{"formula": "LaSbO₄ (0 0 1)", "sg": "I4₁/a, no. 88", "case": "8.7 Å film", "xc": "r²SCAN", "theoretical E_g (direct) [eV]": 3.452}